formula & symmetry & method & density of states within about 0.4 eV of the Fermi level [states/eV per atom] \\
\hline
CaCo$_{2}$Ga$_{2}$ & No. 70 & WC & 0.712 \\